DFT results

When vacancy-mediated Bi diffusion in Ru₂Al₃ in I4/mmm, No. 139 (Al-site substitutional–vacancy pair, vacancy also on the Al site) is calculated with r2SCAN meta-GGA (remark: this method missed its lab check; an upper bound), the extrinsic diffusion activation energy (fixed vacancy concentration) is 1.06 eV.
We ran PBEsol on HSE06 geometries on In on the Hf site paired with a Li interstitial in monoclinic hafnia in P2₁/c, No. 14 (charge +1, spin 1/2, about C1 symmetry, nucleus: In with 7 O at 2.11 to 2.46 Å and 1 Li at 2.36 Å, part of the defect, 4.44 Å from the atom with the most spin) and found that its ¹¹⁵In nuclear quadrupole coupling constant is 159 MHz and its Voronoi spin population of the atom is 0.005 electrons.
We ran RPBE//rev-vdW-DF2 on the reaction Co(iPr-dad)2* → Co(CH3CH(CH3)NCHCNCH(CH3)CH3)(iPr-dad)* + H* on Co/Si-terminated CoSi(100) precovered with 2.6 CH3 per nm² (1.56 nm² cell, iPr-dad: 1,4-diisopropyl-1,4-diazabutadiene) (remark: any barrier to entering the layer is left out) and found that its transition-state level on the energy profile, with the gas-phase reactant as zero is 1.54 eV.
We ran r2SCAN meta-GGA on an N dangling bond (backed by two Si) with added OH near the interface of Si4O5N2 on Si(001) (at a depth of 4.5 Å in amorphous Si₄O₅N₂ from interface 2) (remark: one site in one model; shallow levels aren't counted; a lower structure may be missing) and found that its charge state stable for all Fermi levels in the Si band gap is 0.00 e.
We ran r2SCAN+rVV10 on ZrCl₄ adsorbed on GaN(0001), Cl-terminated at θ = 3/4 with respect to top Ga (molecular adsorption, coverage 0.95 nm⁻²) (remark: the slab has an unscreened polarization field; a bond of the surface opens) and found that its E_def(surface) is 1.75 eV, its molecular deformation energy on adsorption is 1.40 eV, its interaction energy of the strained adsorbate and surface in the distortion/interaction analysis is -3.66 eV, its adsorption energy contribution from nonlocal vdW correlation is -0.48 eV, its change in zero-point energy upon adsorption is 0.03 eV and its highest normal-mode wavenumber of the adsorbate in the harmonic approximation is 401 cm-1.
When the ligand transfer F* + Ga(NMe2)3 → NMe2* + GaF(NMe2)2, which hands NMe2 to a top Mg atom (originally bonded to 5 F) on (110) MgF₂ (simulation cell with a 1.58 nm² cross-section parallel to the surface) is calculated with ωB97M-V//r2SCAN+rVV10 (remark: not checked against measurements), the adsorption energy of the reactant in the initial state, negative when bound is -2.30 eV, the reaction energy ΔE = E(separated products) − E(separated reactants) is 1.72 eV, the reaction energy to the adsorbed products, referenced to the separated reactants, excluding desorption is -0.49 eV and the desorption energy of the product molecule is 2.21 eV.
We ran r2SCAN meta-GGA on interstitial F diffusion in α-beryllium oxide (path: the lowest for long-range travel, charge +1) (remark: a rival form or path lies close; not checked against measurements) and found that its energy barrier to migration with the cell volume changed hydrostatically by -1.5% is 2.209 eV, its energy barrier to migration with the cell volume changed hydrostatically by +1.5% is 2.225 eV, its migration energy at +2% biaxial strain in the (001) plane is 2.359 eV, its minimum hopping barrier among orientations at ε = -1% under uniaxial stress σ ∥ [100] is 2.215 eV and its minimum hopping barrier among orientations at ε = +1% under uniaxial stress σ ∥ [100] is 2.259 eV.
We ran ωB97M-V/C-PCM//B3LYP-D4 on the aqueous cleavage of the Si-N bond of Si(OH)2F-NHSiH3 (a cluster model of silicon nitride) by HF2⁻ with NH4⁺ (3 further explicit waters, etchant at 1 mol/L, its parts already together, associative path) (remark: this method missed its lab check) and found that its Gibbs free energy of the product complex relative to the separated reactants at 25 °C is -35.5 kJ/mol.
When an O atom (bonded to 3 In and 1 Ga; 3.99 Å from the defect) at interstitial H (charge -1; as H on metal; nearest metals In at 1.7 Å, Ga at 2.4 Å, Ga at 2.9 Å, In at 2.9 Å and In at 3.2 Å) in amorphous In-Ga-Zn oxide (In:Ga:Zn = 3:1:1) is calculated with LAK on r2SCAN geometries (remark: such values missed their lab check; a learned potential made the glass; usually not the lowest form at this charge), the ¹⁷O QCC (C_Q) is 2.36 MHz.
When one chlorine atom captured by a single vacancy in silver in Fm3̄m, No. 225 (chlorine with 12 Ag in its first coordination shell) is calculated with r2SCAN meta-GGA (remark: rough, from a coarse k-mesh), the Ω_rel is 3.6 Å3.
When gas-phase ligand exchange between Ga(CH₃)₂F and Al(CH₃)₃ to form Ga(CH₃)₃ and Al(CH₃)₂F is calculated with ωB97M-V//ωB97X-D3(BJ) (remark: not checked against measurements), the heat of reaction ΔH at 298 K is -70.4 kJ/mol, the Gibbs free energy change for the reaction at 100 °C and 1 bar is -70.3 kJ/mol, the Gibbs free energy change for the reaction at 200 °C and 1 bar is -70.3 kJ/mol, the Gibbs free energy change for the reaction at 300 °C and 1 bar is -70.2 kJ/mol and the Gibbs free energy change for the reaction at 400 °C and 1 bar is -70.1 kJ/mol.
We ran ωB97M(2) with measured sublimation enthalpies and rev-vdW-DF2's formation energy of the solid on the reaction MoO2Cl2(g) + 10 SiH2Cl2(g) → MoSi2(s) + 5 SiHCl3(g) + SiCl2(g) + 2 SiO(g) + 5 H2(g) + 5 HCl(g) (remark: the same calculation in ωB97M-V missed its lab check) and found that its enthalpy of reaction at 298 K is 4.14 eV.